Calculated properties

Q: What does ωB97X-D3(BJ) give for gaseous Fe(CO)3(PH3)⁻ (doublet, anion of: tricarbonyl(phosphine)iron)?
A: The highest spin population of a single coordinated CO from Hirshfeld analysis is 0.05 and the integrated Hirshfeld spin density on the phosphine ligand is 0.06.

Q: What does ωB97X-D3(BJ) give for gaseous W(CO)2(NH3)⁺ (quartet, cation of: amminedicarbonyltungsten)?
A: The highest spin population of a single coordinated CO from Hirshfeld analysis is 0.20 and the Hirshfeld ρ_spin(NH3) is 0.05.

Q: What does ωB97X-D3(BJ) give for gaseous Pt(CO)2(OH2)⁺ (doublet, cation of: aquadicarbonylplatinum) (remark: a structure keeps a stray imaginary mode)?
A: The highest spin population of a single coordinated CO from Hirshfeld analysis is 0.13 and the Hirshfeld spin population on the aqua ligand is 0.04.